- WRuB4 in #187: PET-MAD-S 1.6 (machine-learned potential) energy of formation -0.36 eV/atom